DFT results

Compound  Symmetry  System  Method  Remark  Result
InMe3 adsorbed on TiN(111), with a full layer of O in the places of the next N  -  coverage 1.08 per nm², intact  r²SCAN+rVV10  an idealized termination; at best metastable, as a reacted form is lower in r2SCAN+rVV10  deformation energy of the surface 0.03 eV; deformation energy of the adsorbate 0.06 eV; interaction energy of the deformed adsorbate and surface -0.76 eV; nonlocal dispersion term of the adsorption energy -0.43 eV
a free-standing (101) film of 6 cation layers cut from tetragonal (P42/nmc) Hf0.5Zr0.5O2  -  indexed on a 3.6 × 3.6 × 5.2 Å cell, Hf and Zr in alternate planes, bare, doped with 1 Si for Hf per 45 Å² cell, dopants in the outermost cation layer  PBEsol on r²SCAN+rVV10 geometries  the same calculation in r2SCAN+rVV10 missed its lab check; the doped film is only metastable  segregation energy from the film's middle (negative if favorable) -0.026 eV per Si
adlayer of iPr-dad on Si-terminated NiSi2(111)  -  1.54 nm² cell, iPr-dad: 1,4-diisopropyl-1,4-diazabutadiene  rev-vdW-DF2  -  work function (0.7 per nm²) 4.19 eV; mean Bader charge per adsorbate (0.7 per nm²) -1.40 e; work function (1.3 per nm²) 3.93 eV; mean Bader charge per adsorbate (1.3 per nm²) -1.43 e; work function (2.0 per nm²) 3.72 eV; mean Bader charge per adsorbate (2.0 per nm²) -1.44 e
dicobalt hexacarbonyl tert-butylacetylene adsorbed on a free sheet of graphene  -  intact molecule, surface coverage 0.77 nm^-2  r²SCAN+rVV10  -  shortest nonbonded distance from adsorbate H to surface C 2.48 Å; largest change in Co-Co bond length on adsorption 0.017 Å; largest change in Co-C bond length on adsorption -0.013 Å
amorphous multicomponent oxide with In, Ga and Zn cations in a mole ratio of 4:1:1  -  O atom (bonded to 3 In and 1 Zn; 3.47 Å from the defect) at an O vacancy holding two H (charge +2; as one H on metal and a hydroxyl; the missing O was bonded to 3 In and 1 Ga; nearest metals In at 2.2 Å, In at 2.2 Å, In at 2.3 Å, Ga at 2.4 Å and In at 3.1 Å)  HSE06 on r²SCAN geometries  such values missed their lab check; a learned potential made the glass  quadrupole coupling C_Q of ¹⁷O 3.02 MHz
clean (1̄11) face of ZrO₂ in the monoclinic phase  -  Xe atom (bonded to Zr of the surface) of reacted XeF2 (split into Xe (on Zr) and 2 × F (on Zr)), at a coverage of 0.75/nm²  PBEsol ΔSCF on r²SCAN+rVV10 geometries  its lab check passed, but had no case like this; other products may be lower  core-level Xe 3d5/2 binding energy (from the vacuum level of the adsorbate-free surface, calibrated to one measured line) 675.67 eV
unsupported 4-cation-layer HfO₂ (112) slab cleaved from the tetragonal P42/nmc phase  -  Miller indices referred to a 3.6 × 3.6 × 5.2 Å cell, clean surface  one-shot HSE06 on r²SCAN+rVV10 orbitals and geometries  not checked against measurements; the film left that phase as it relaxed, and what it became depends on the search  excess energy per surface area (mean of both faces, relative to the crystal) 1.358 J/m²; energy relative to the bulk monoclinic (P21/c) phase 926.2 meV per cation
α-AlF3  R-3c  interstitial Mo  DFT-HSE06  a lower state may be missing; less sure for a partly filled d or f shell; the host's gap may be too narrow; this method missed its lab check  transition level above valence band (+3/+2) 4.19 eV; transition level below conduction band (+3/+2) 6.34 eV; transition level above valence band (+2/+1) 6.34 eV; transition level below conduction band (+2/+1) 4.20 eV; transition level above valence band (+1/0) 7.45 eV; transition level below conduction band (+1/0) 3.09 eV
bare Mo(110)  -  C atom (bonded to H, C and S, and to 2 Mo of the surface) of intact adsorbed thiophene, coverage 0.89 per nm²  r²SCAN ΔSCF on r²SCAN+rVV10 geometries  its lab check passed, but had no case like this; at best metastable, as a reacted form is lower  core-level C 1s binding energy (from the Fermi level, calibrated to one measured line) 284.84 eV
gaseous SiOI  -  name: iodooxosilicon  B2GP-PLYP-D3(BJ)//ωB97X-D3(BJ)  -  adiabatic ionization energy 8.63 eV
gas-phase reaction GeH2Cl2 → GeHCl2 + H  -  -  CCSD(T)//PBE0-D3(BJ)  -  bond dissociation enthalpy at 298 K 344.5 kJ/mol
Zr2Si  I4/mcm  -  r²SCAN + Boltzmann transport with electron-phonon scattering  this method missed its lab check  phonon-limited resistivity at 295 K (along a) 30.9 μΩ cm; phonon-limited resistivity at 295 K (along c) 11.9 μΩ cm; phonon-limited resistivity at 295 K (from the conductivity's mean over directions) 20.1 μΩ cm; electron mean free path at 295 K, as ρλ over the phonon-limited resistivity 9.44 nm
the gas-phase dissociative ionization e⁻ + PbOCl → PbCl⁺ + O + 2 e⁻  -  -  r²SCAN-D4//ωB97X-D3(BJ)  not checked against measurements  thermochemical threshold energy at 0 K 10.32 eV
melt-quenched amorphous InGaZnO₄ (quench rate 270 K/ps)  -  O atom (bonded to 2 In and 2 Zn; 2.79 Å from the defect) at an O vacancy (charge 0; the missing O was bonded to 1 In, 1 Ga and 2 Zn; nearest metals Ga at 1.5 Å, In at 1.9 Å, Zn at 2.2 Å, Zn at 2.5 Å and In at 3.5 Å)  DFT-r2SCAN  not checked against measurements; a learned potential made the glass; with the core hole its sign may differ  initial-state O 1s binding-energy shift (relative to its element's mean in the defect-free film) -0.12 eV; initial-state O 1s binding-energy shift (relative to the same atom without the defect) 0.26 eV
gaseous MoOBr  -  name: bromooxomolybdenum  PBE0-D3(BJ)//ωB97X-D3(BJ)  the doublet is spin-contaminated, so the true gap may differ much  electronic energy of the doublet relative to the quartet 0.50 eV
nickel monosilicide  Pmmn, no. 59  cell chosen so that a < b  DFT-HSE06  not checked against measurements  product ρλ of resistivity and mean free path (constant mean free path, along a) 14.5 ×10⁻¹⁶ Ω m²; product ρλ of resistivity and mean free path (constant mean free path, along b) 15.8 ×10⁻¹⁶ Ω m²; product ρλ of resistivity and mean free path (constant mean free path, along c) 11.2 ×10⁻¹⁶ Ω m²; product ρλ of resistivity and mean free path (constant mean free path, averaged over directions) 13.5 ×10⁻¹⁶ Ω m²
TiC  Fm-3m  Cu migration by the interstitial mechanism  PBEsol on r²SCAN geometries  not checked against measurements  migration barrier (in all three dimensions) 2.24 eV; solution energy at the highest saddle (against bulk Cu) 7.61 eV; energy of the true interstitial above the lowest form, where it takes a host atom's site 0.59 eV; migration barrier as a true interstitial, never resting on a host atom's site 1.65 eV
gaseous RuF(NH2)⁻  -  quartet, anion of: amidofluororuthenium  ωB97X-D3(BJ)  -  Ru-F distance 1.975 Å; Ru-N distance 2.003 Å; F-Ru-N angle 178 degrees
α-cristobalite SiO₂(101) slab with single (Q3) silanols at a coverage of 4.9 nm⁻²  -  C atom (in C4H10Ga; bonded to 2 H, C and Ga; one of 2 alike) of the adsorbed product of the step O-H* + GaEt3 → O-GaEt2* + C2H6, at a coverage of 0.61/nm²  r²SCAN+rVV10  the product may have lower forms  bond length C-H 1.09 Å; bond length C-C 1.53 Å; bond length C-Ga 1.96 Å; height above the adsorbate-free surface's top heavy atom 1.6 Å
Si(100)-(2×1):Br with one Br on each dimer atom  -  etch step (*Si)2(*SiBr)SiBr → the surface without it + SiBr2(g) (SiBr2 leaving, with its neighbour's Br), periodic surface cell, 1.18 nm² in area  HSE06-D3(BJ)//r²SCAN+rVV10  not checked against measurements  reaction energy (to the separated products, at the best site found) 5.90 eV
amorphous Si₃N₄ with 4.3 NH₂ and 4.3 NH per 100 Å² of surface  -  reaction [C4H11N]* + HfCl4 → [C4H11N]·HfCl4 at a full inhibitor layer of butylamine (bound by BuNH2 → C4H11N*; 1.7 per nm²), less one molecule per cell,, 1.16 nm² of surface per supercell  r²SCAN+rVV10  one patch of a glass that a learned potential made; the reference layer relaxed to a lower form; the slab has a lower form  reacting Hf-N distance at the transition state 2.60 Å; reacting N-Si distance at the transition state 2.53 Å
conversion of adsorbed IrF₆ and adsorbed zinc into adsorbed IrF₅ and adsorbed ZnF on Ir(111)  -  -  rev-vdW-DF2  this method puts whole depositions too far uphill  reaction energy (each species adsorbed separately) -1.47 eV
the gas-phase ion-pair formation e⁻ + Mn(CO)5 → Mn(CO)4⁻ + CO⁺ + e⁻  -  -  r²SCAN-D4//ωB97X-D3(BJ)  not checked against measurements  thermochemical threshold energy at 0 K 13.37 eV
vapor-phase elimination of atomic Cl from TaF₃Cl₂ to give TaF₃Cl  -  -  r²SCAN-D4//ωB97X-D3(BJ)  not checked against measurements  bond dissociation energy at 0 K 4.29 eV
ferroelectric Pca2_1 Hf₀.₅Zr₀.₅O₂(001) film sandwiched between Ta-terminated TaN(111) electrodes under short-circuit conditions  -  ordered alloy, 6 cation layers thick, TaN (NaCl structure) strained to the film's in-plane lattice, single-domain state, abrupt interfaces, polarization zero at cubic fluorite  TASK on r²SCAN+rVV10 geometries  not checked against measurements; the film is so thin that its interfaces distort its middle; an electrode reconstructed  out-of-plane electric field in the film (negative if it opposes the polarization) 5.4 MV/cm
SiO2 on the polar faces of 4H-SiC (model 3)  -  Si atom (bonded to 3 O at 1.66 to 1.76 Å and 2 C at 2.02 to 2.12 Å; bonded to the added C; 1.2 Å into the amorphous SiO2 from the interface at the C face (000-1) of 4H-SiC) at interstitial C (charge 0; 0.4 Å into the amorphous SiO2 from the interface at the C face (000-1) of 4H-SiC) in a stack  PBEsol ΔSCF on HSE06 geometries  atoms' shifts narrowly missed their lab check; one small model of the interface; a lower structure may be missing; the frozen core made Si's shifts 12% too large in test molecules; includes this model's interface dipole; not converged with the cell's size  core-level Si 2p binding-energy shift (relative to the mean line inside the 4H-SiC without the defect) 1.55 eV; initial-state part of the Si 2p shift (relative to the mean line inside the 4H-SiC without the defect) 0.95 eV
amorphous In-Ga-Zn oxide (In:Ga:Zn = 5:1:3)  -  O atom (bonded to 3 In and 1 Zn; 3.20 Å from the defect) at an O vacancy holding two H (charge 0; as two H on metals; the missing O was bonded to 3 In and 1 Zn; nearest metals In at 1.9 Å, In at 2.5 Å, In at 2.5 Å, Zn at 2.6 Å and In at 3.6 Å)  DFT-r2SCAN  not checked against measurements; a learned potential made the glass; with the core hole its sign may differ  initial-state O 1s binding-energy shift (relative to its element's mean in the defect-free film) 0.38 eV; initial-state O 1s binding-energy shift (relative to the same atom without the defect) -0.03 eV
antipolar Pbca-HfO₂ with 3.12% O-site vacancies that are not charge-compensated  -  clamping: polar-phase (001) plane at 0% biaxial strain, orientation: lowest in energy for this phase, cell: Hf₃₂O₆₂  DFT-PBEsol  not checked against measurements  energy relative to the polar Pca21 film -17.8 meV per formula unit
ordered Hf₀.₅Zr₀.₅O₂  Pc, no. 7  interstitial H complexed with a missing Zr atom (Hᵢ–v(Zr)), polar orthorhombic phase, Hf and Zr in alternate (001) planes, charge -1, atom: O with 1 H at 0.98 Å and 2 Hf at 2.09 to 2.15 Å, 1.0 Å from the defect  DFT-r2SCAN  -  Bader charge of O (ground state) -1.35 e; change in the Bader charge of O (from the perfect crystal) -0.03 e
amorphous multicomponent oxide with In, Ga and Zn cations in a mole ratio of 2:1:2  -  O atom (bonded to 2 In and 1 Zn; 3.45 Å from the defect) at an O vacancy (charge +2; the missing O was bonded to 3 In and 1 Zn; nearest metals In at 2.1 Å, Zn at 2.1 Å, In at 2.3 Å, In at 2.7 Å and In at 3.3 Å)  HSE06 on r²SCAN geometries  such values missed their lab check; a learned potential made the glass  quadrupole coupling C_Q of ¹⁷O 5.45 MHz
interstitial B at the Σ11 (113)[1-10] symmetric tilt grain boundary in fluorite CoSi2  -  boundary loaded with 2.13 solute atoms per nm²  LAK + Landauer transport  the same calculation in r2SCAN missed its lab check on pure metals' clean boundaries; may not be converged  specific resistance added to the clean boundary's 1.11 fΩ m²; specific resistance 3.17 fΩ m²; mean electron reflection probability 71.6 %; Landauer conductance per area 0.2258 ×10¹⁵ S/m²
the gas-phase dissociation EtC≡CEt → CH3CH2CC + C2H5  -  parent molecule: 3-hexyne  B2GP-PLYP-D3(BJ)//ωB97X-D3(BJ)  not checked against measurements  bond dissociation energy at 0 K 5.34 eV